Computed values

We ran rev-vdW-DF2 on the reaction CH2CHCHO* + O* → CH2CHCO* + OH* on the Rh(111) surface (remark: not checked against measurements) and found that its reaction energy with each species adsorbed separately is 0.04 eV.

When the process e⁻ + Rh(PF3) → Rh⁻ + PF3 (DEA, gas phase) is calculated with B2GP-PLYP-D3(BJ)//ωB97X-D3(BJ) (remark: not checked against measurements; an atom's spin-orbit lowering may be too small), the 0 K thermochemical threshold energy is 1.41 eV.

We ran CCSD(T)//ωB97X-D3(BJ) on the gas-phase dissociative ionization e⁻ + tBuF → CH3CF(CH2)CH3⁺ (rearranged) + H + 2 e⁻ (parent molecule: tert-butyl fluoride) and found that its 0 K thermochemical threshold energy is 11.41 eV.

We ran RPBE//rev-vdW-DF2 on SiHCl3* dissociation to SiHCl2* + Cl* at the (111) surface of copper (remark: the reactant is unbound in this method, so this means little) and found that its intrinsic activation energy of the surface step, from the adsorbed reactant is 1.17 eV.

We ran a collision-limit estimate on PBE0-D3(BJ) on the gas-phase reaction WCl3(NMe2)3 → WCl2(NMe2)3 + Cl (remark: not checked against measurements; the functionals disagree widely) and found that its maximum possible log10 k∞ at 200 °C, k∞ in s⁻¹ is -12.6, its maximum possible log10 k∞ at 300 °C, k∞ in s⁻¹ is -7.5 and its maximum possible log10 k∞ at 400 °C, k∞ in s⁻¹ is -3.8.

When interstitial H in InGaZnO4 in P2/m (Ga and Zn ordered in rows, charge +1, C1 but nearly Cs symmetry, atom: the defect's H, with 1 O as neighbours) is calculated with DFT-r2SCAN, the H···A distance (A = nearest acceptor faced by O–H, here O) is 2.1 angstrom, the O···O distance to the nearest acceptor that the O–H bond points toward is 2.78 angstrom and the angle at H between the donor O and the nearest acceptor (O) that the O-H group faces is 126 °.

When VO2(C2H3O2)(OH)⁻ (aq) (tetrahedral, singlet, ligand bound by 1 carboxyl O; ligand, in any protonation state: acetate) is calculated with ωB97M-V/SMD//B3LYP-D4 with 12 explicit outer waters, the total IAO charge on the outer water molecules is -0.21 e.

When the reaction CH2CHCCH* + O* → CHCHCCH* + OH* on Ir(211) is calculated with RPBE//rev-vdW-DF2, the activation energy E_a (reference: reactants adsorbed separately) is 1.60 eV.